Simulation summary

A Cd substitutional on Ga in hexagonal gallium(III) nitride (charge 0, spin 1/2, about Cs symmetry, nucleus: Ga with 4 N at 1.92 to 1.96 Å, 5.17 Å from the atom with the most spin, mean of 2 alike) was studied in HSE, where its quadrupole coupling eQVzz/h of ⁶⁹Ga equals -7.00 MHz, its field-gradient asymmetry η equals 0.70, its net spin on the atom (in its Voronoi cell) equals 0.002 electrons, its net s spin on the atom (in its PAW sphere) equals -0.001 electrons, its net p spin on the atom (in its PAW sphere) equals 0.002 electrons and its net d spin on the atom (in its PAW sphere) equals 0.003 electrons.